Simulation summary

Calculations on NiCrZnO4 (Imma) with PBE+U yield a maximum local spin moment of 2.740 μ_B.